r2SCAN predicts that a neutral missing Co atom in tetragonal Co2Pt [I4/mmm] (27-atom host supercell) has a density of states N(E) averaged over approximately E_F ± 0.4 eV of 0.837 states/eV per atom, a spin polarisation near the Fermi level of -61.82 %, a M_tot per cell of 35.24 μB and a maximum local spin moment of 2.043 μB.

OFR2 predicts that tetragonal Sr2Ag3GaSn4 [P-4m2] (remark: doubtful) has a density of states N(E) averaged over approximately E_F ± 0.4 eV of 0.285 states/eV per atom.

r2SCAN+SOC gives Lu substituting for Sc (site 2 of 3) in trigonal Sc3HfC2Sb2 [P3m1] (1 out of 12) a density of states N(E) averaged over approximately E_F ± 0.4 eV of 0.430 states/eV per atom.

r2SCAN gives cubic LiCu3MnSe4 [P-43m] a density of states N(E) averaged over approximately E_F ± 0.4 eV of 0.496 states/eV per atom, a spin polarisation near the Fermi level of 60.33 % and a maximum local spin moment of 3.758 μB.

HSE06 gives a neutral missing Cr atom in tetragonal Nb2CrMn [P4/mmm] (32-atom host supercell) a density of states N(E) averaged over approximately E_F ± 0.4 eV of 0.548 states/eV per atom.

r2SCAN predicts that orthorhombic NbRh [Pmma] has a density of states N(E) averaged over approximately E_F ± 0.4 eV of 0.863 states/eV per atom.

HSE06 predicts that rhombohedral Sc2N [R-3m] has a density of states N(E) averaged over approximately E_F ± 0.4 eV of 0.563 states/eV per atom.

r2SCAN gives CeC3O6H3 [R3m] a density of states N(E) averaged over approximately E_F ± 0.4 eV of 0.066 states/eV per atom, a spin polarisation near the Fermi level of 100 % and a maximum local spin moment of 0.956 μB.

HSEsol gives monoclinic TiVW4N6 [Pm] a density of states N(E) averaged over approximately E_F ± 0.4 eV of 0.344 states/eV per atom.

r2SCAN+rVV10 predicts that monoclinic tantalum triselenide [P21/m] has a density of states N(E) averaged over approximately E_F ± 0.4 eV of 0.172 states/eV per atom.

PBEsol predicts that tetragonal AgFeRh4Ga2 [P4/mmm] has a density of states N(E) averaged over approximately E_F ± 0.4 eV of 0.618 states/eV per atom, a spin polarisation near the Fermi level of -7.16 % and a maximum local spin moment of 3.205 μB.

vdW-DF2 gives hexagonal Nb2WAlC2 [P63mc] a density of states N(E) averaged over approximately E_F ± 0.4 eV of 0.408 states/eV per atom.